Calculated properties

According to r²SCAN+rVV10, SiMe2Cl2 adsorbed on bare monoclinic ZrO2(-111) (coverage 0.75 per nm², reacted: split into SiC2H6Cl (on O and Zr) and Cl (on Zr), 1 Si-Cl bond opened) (remark: not checked against measurements; other products may be lower) has an adsorption energy of the reacted state relative to the gas-phase molecule (negative if exothermic) of -2.79 eV.

According to ωB97M-V//r²SCAN+rVV10, Zr(NEtMe)4 adsorbed on β-Si3N4(0001) with 6.0 OH and 6.0 NH per nm² (coverage 0.67 per nm², reacted: ZrC12H33N4 (with H from the surface, on O)) (remark: not checked against measurements; the surface is metastable, as it has a lower form; other products may be lower) has an adsorption energy of the reacted state relative to the gas-phase molecule (negative if exothermic) of -2.13 eV.

At the ωB97M-V//r²SCAN+rVV10 level, SiMe3(NMe2) adsorbed on GaAs(110), with one OH on each top Ga and one H on each top As (coverage 0.74 per nm², reacted: SiC5H16N (with H from the surface, unbound)) (remark: not checked against measurements; the surface is metastable, as it has a lower form; other products may be lower) shows an adsorption energy of the reacted state relative to the gas-phase molecule (negative if exothermic) of -1.50 eV.

According to r²SCAN+rVV10, BCl3 adsorbed on bare Ge(111), with adatoms and rest atoms (2×2) (coverage 0.60 per nm², reacted: split into BCl2 (on Ge) and Cl (on Ge), 1 B-Cl bond opened) (remark: this method missed its lab check; other products may be lower) has an adsorption energy of the reacted state relative to the gas-phase molecule (negative if exothermic) of -1.12 eV.

According to ωB97M-V//r²SCAN+rVV10, H2Se adsorbed at the bare (-111) face of monoclinic HfO2 (coverage 0.76 per nm², reacted: split into SeH (on Hf) and H (on O), 1 Se-H bond opened) (remark: not checked against measurements; other products may be lower) has an adsorption energy of the reacted state relative to the gas-phase molecule (negative if exothermic) of -2.04 eV.

According to rev-vdW-DF2//r²SCAN+rVV10, AsH3 adsorbed on bare bixbyite In2O3(111) (coverage 0.56 per nm², reacted: split into AsH2 (on O) and H (on O), 1 As-H bond opened) (remark: not checked against measurements; electrons probably enter the slab's conduction band, so it's sensitive to the cell and method; other products may be lower) has an adsorption energy of the reacted state relative to the gas-phase molecule (negative if exothermic) of -1.93 eV.

According to rev-vdW-DF2//r²SCAN+rVV10, Pt(MeCp)Me3 adsorbed on bare GaN(10-10) (coverage 1.01 per nm², reacted: split into PtC8H13 (on Ga and N) and CH3 (on Ga), 4 Pt-C bonds opened) (remark: not checked against measurements; other products may be lower) has an adsorption energy of the reacted state relative to the gas-phase molecule (negative if exothermic) of -2.33 eV.

According to HSE06-D3//r²SCAN+rVV10, H2O2 adsorbed on hydroxylated wurtzite ZnO(0001), with 5.6 bridging OH per nm² (coverage 0.92 per nm², reacted: split into O2H (on Zn) and H (on O), 1 O-H bond opened) (remark: not checked against measurements; the slab has an unscreened polarization field; other products may be lower) has an adsorption energy of the reacted state relative to the gas-phase molecule (negative if exothermic) of -1.69 eV.